Simulation summary

compound, system, functional, remark, result
amorphous indium-zinc oxide (2:1 In:Zn), "In atom (bonded to 5 O; 3.81 Å from the defect) at an O vacancy (charge 0; the missing O was bonded to 3 In and 1 Zn; nearest metals In at 1.7 Å, In at 2.2 Å, Zn at 2.3 Å, In at 2.7 Å and Zn at 3.4 Å)", LAK on r²SCAN geometries, "such values missed their lab check, which had only other elements; a learned potential made the glass; it may ionize in a larger cell", QCC C_Q for In-115 -135 MHz
amorphous In-Ga-Zn-O (In:Ga:Zn = 3:1:1), "In atom (bonded to 6 O; 2.69 Å from the defect) at interstitial H (charge -1; as a hydroxyl; nearest metals Zn at 2.3 Å, In at 2.5 Å, Zn at 2.5 Å, In at 2.7 Å and In at 3.0 Å)", HSE06 on r²SCAN geometries, "such values missed their lab check, which had only other elements; a learned potential made the glass; metals trap two of the electrons, and in HSE06 such forms are almost never as stable as charge +1", QCC C_Q for In-115 -163 MHz
In2O3 in the amorphous phase, "In atom (bonded to 5 O; to 6 O without the defect; 2.47 Å from the defect) at an O vacancy holding one H (charge +1; as H on metal; the missing O was bonded to 4 In; nearest metals In at 2.3 Å, In at 2.4 Å, In at 2.5 Å, In at 2.6 Å and In at 3.5 Å)", HSE06 on r²SCAN geometries, "such values missed their lab check, which had only other elements; a learned potential made the glass", QCC C_Q for In-115 283 MHz
amorphous In-Zn oxide (In:Zn = 1:2), "In atom (bonded to 5 O at 2.09 to 2.22 Å), defect-free, quenched sample 3", HSE06 on r²SCAN geometries, "such values missed their lab check, which had only other elements; a learned potential made the glass", QCC C_Q for In-115 118 MHz
amorphous In-Ga-Zn oxide (In:Ga:Zn = 2:3:1), "In atom (bonded to 5 O; 3.96 Å from the defect) at an O vacancy holding one H (charge +1; as H on metal; the missing O was bonded to 3 In and 1 Ga; nearest metals In at 2.3 Å, In at 2.4 Å, Ga at 2.4 Å, In at 2.5 Å and Ga at 2.8 Å)", HSE06 on r²SCAN geometries, "such values missed their lab check, which had only other elements; a learned potential made the glass", QCC C_Q for In-115 200 MHz
amorphous In-Ga-Zn-O (In:Ga:Zn = 4:1:1), "In atom (bonded to 6 O at 2.13 to 2.46 Å), quenched sample no. 6, free of defects", HSE06 on r²SCAN geometries, "such values missed their lab check, which had only other elements; a learned potential made the glass", QCC C_Q for In-115 210 MHz
amorphous indium-zinc oxide (5:1 In:Zn), "In atom (bonded to 6 O at 2.13 to 2.46 Å), quenched sample no. 7, free of defects", HSE06 on r²SCAN geometries, "such values missed their lab check, which had only other elements; a learned potential made the glass", QCC C_Q for In-115 197 MHz
amorphous indium-gallium oxide (2:1 In:Ga), "In atom (bonded to 4 O; to 5 O without the defect; 2.57 Å from the defect) at an O vacancy holding two H (charge +2; as one H on metal and a hydroxyl; the missing O was bonded to 4 In; nearest metals In at 2.1 Å, In at 2.2 Å, In at 2.5 Å, In at 2.6 Å and Ga at 3.6 Å)", LAK on r²SCAN geometries, "such values missed their lab check, which had only other elements; a learned potential made the glass; the sign means little, as η is near 1", QCC C_Q for In-115 -261 MHz
amorphous In-Ga oxide (In:Ga = 1:2), "In atom (bonded to 6 O at 2.05 to 2.49 Å), defect-free, quenched sample 6", r2SCAN, "such values missed their lab check, which had only other elements; a learned potential made the glass", QCC C_Q for In-115 -153 MHz; electric-field-gradient (EFG) asymmetry η 0.76
amorphous In-Ga-Zn-O (In:Ga:Zn = 10:1:1), "In atom (bonded to 5 O; to 6 O without the defect; 2.69 Å from the defect) at an O vacancy (charge 0; the missing O was bonded to 4 In; nearest metals In at 1.8 Å, In at 2.0 Å, In at 2.4 Å, In at 2.7 Å and In at 3.9 Å)", r2SCAN, "such values missed their lab check, which had only other elements; a learned potential made the glass", QCC C_Q for In-115 222 MHz; electric-field-gradient (EFG) asymmetry η 0.37
amorphous indium-gallium oxide (3:1 In:Ga), "In atom (bonded to 6 O at 2.08 to 2.34 Å), quenched sample no. 8, free of defects", HSE06 on r²SCAN geometries, "such values missed their lab check, which had only other elements; a learned potential made the glass", QCC C_Q for In-115 167 MHz
amorphous In-Ga-Zn oxide (In:Ga:Zn = 2:1:3), "In atom (bonded to 5 O; 3.93 Å from the defect) at interstitial H (charge -1; as a hydroxyl; nearest metals Zn at 2.3 Å, Zn at 2.4 Å, Zn at 2.5 Å, Zn at 2.6 Å and In at 2.8 Å)", LAK on r²SCAN geometries, "such values missed their lab check, which had only other elements; a learned potential made the glass; metals trap two of the electrons, and in HSE06 such forms are almost never as stable as charge +1; includes a lasting rearrangement of the glass", QCC C_Q for In-115 387 MHz
amorphous In-Ga-Zn-O (In:Ga:Zn = 1:4:1), "In atom (bonded to 6 O at 2.10 to 2.20 Å), quenched sample no. 3, free of defects", HSE06 on r²SCAN geometries, "such values missed their lab check, which had only other elements; a learned potential made the glass", QCC C_Q for In-115 93 MHz
amorphous In-Ga-Zn oxide (In:Ga:Zn = 1:1:4), "In atom (bonded to 4 O; 4.00 Å from the defect) at interstitial H (charge -1; as H on metal; nearest metals Zn at 1.6 Å, Zn at 1.7 Å, Ga at 3.0 Å, Ga at 3.1 Å and Zn at 3.6 Å)", r2SCAN, "such values missed their lab check, which had only other elements; a learned potential made the glass; usually not the lowest form at this charge", QCC C_Q for In-115 247 MHz; electric-field-gradient (EFG) asymmetry η 0.35
amorphous In-Ga-Zn oxide (In:Ga:Zn = 2:1:2), "In atom (bonded to 5 O; 3.00 Å from the defect) at an O vacancy holding two H (charge 0; as two H on metals; the missing O was bonded to 2 In and 1 Zn; nearest metals Zn at 2.0 Å, In at 2.1 Å, Zn at 2.9 Å, In at 3.1 Å and Zn at 3.4 Å)", r2SCAN, "such values missed their lab check, which had only other elements; a learned potential made the glass; includes a lasting rearrangement of the glass", QCC C_Q for In-115 383 MHz; electric-field-gradient (EFG) asymmetry η 0.43
amorphous In-Ga-Zn-O (In:Ga:Zn = 3:2:1), "In atom (with a share of the trapped electrons; neighbours O at 2.13, 2.14, 2.35, 2.37 and 2.48 Å; nearest metal In at 2.98 Å; 5.54 Å from the defect) at interstitial H (charge -1; as a hydroxyl; nearest metals Ga at 2.5 Å, Ga at 2.6 Å, Ga at 2.6 Å, In at 2.8 Å and In at 2.8 Å)", r2SCAN, "such values missed their lab check, which had only other elements; a learned potential made the glass; it may ionize in a larger cell; metals trap two of the electrons, and in HSE06 such forms are almost never as stable as charge +1; includes a lasting rearrangement of the glass", QCC C_Q for In-115 206 MHz; electric-field-gradient (EFG) asymmetry η 0.30
a-InGaZnO4 model prepared by cooling at 3 K/ps, "In atom (bonded to 5 O; 2.86 Å from the defect) at an O vacancy (charge +2; the missing O was bonded to 2 In and 1 Ga; nearest metals Ga at 2.3 Å, In at 2.5 Å, Zn at 2.6 Å, In at 2.9 Å and Zn at 3.2 Å)", HSE06 on r²SCAN geometries, "such values missed their lab check, which had only other elements; a learned potential made the glass; includes a lasting rearrangement of the glass; the sign means little, as η is near 1", QCC C_Q for In-115 -111 MHz
amorphous indium-zinc oxide (1:5 In:Zn), "In atom (bonded to 6 O at 2.13 to 2.29 Å), quenched sample no. 5, free of defects", HSE06 on r²SCAN geometries, "such values missed their lab check, which had only other elements; a learned potential made the glass", QCC C_Q for In-115 174 MHz
amorphous indium-zinc oxide (1:3 In:Zn), "In atom (bonded to 4 O at 2.04 to 2.08 Å), quenched sample no. 7, free of defects", r2SCAN, "such values missed their lab check, which had only other elements; a learned potential made the glass", QCC C_Q for In-115 -182 MHz; electric-field-gradient (EFG) asymmetry η 0.73
amorphous indium-gallium oxide (1:1 In:Ga), "In atom (bonded to 5 O; 2.80 Å from the defect) at interstitial H (charge +1; as a hydroxyl; nearest metals In at 2.7 Å, In at 2.7 Å, In at 2.8 Å, Ga at 3.0 Å and Ga at 3.4 Å)", r2SCAN, "such values missed their lab check, which had only other elements; a learned potential made the glass", QCC C_Q for In-115 296 MHz; electric-field-gradient (EFG) asymmetry η 0.39